Computed values

Mn3Lu2O7(100) surface in Pnnm, on: cation by r²SCAN => energy of adsorption of NH3 at a metal or metalloid ion site -1.09 eV
In4Sc6Y2Sr2O3 in I4/mmm by r²SCAN => density 5.06 g/cm³, energy of cohesion 4.64 eV per atom, electronic density of states at the Fermi level N(EF) 0.268 per eV per atom
ScSe3 in P-31m by rev-vdW-DF2 => mean atomic volume 33.0 Å³/atom
SnCa6O8 in Fm-3m by r2SCANh => formation energy per atom -2.98 eV per atom